DFT results

cubic NbZnBa$_2$O$_6$ (space group #225) was studied in r2SCAN, where its site moments (Zn) equals 0.09 μB and its site moments (O) equals 0.16 μB.
orthorhombic Ga$_2$GeO$_5$ (space group #63) was studied in HSE06, where its theoretical least direct gap equals 4.76 eV and its theoretical band gap with spin-orbit coupling equals 4.55 eV.
Within r2SCAN, orthorhombic HfBiLiS$_4$ (space group #74) is found to have a bulk modulus of 48 GPa.
Within r2SCAN+rVV10, UIBr6 (space group C2/m) is found to have a mean electron effective mass of 2.60 electron masses.